Calculated properties

Calculations on CaAuAlF10 [P3] with r2SCAN+rVV10 yield a formation energy of -2.57 eV per atom.

With r²SCAN, we obtain for GeSi3 [P-4m2] a volume of 20.7 Å³ per atom.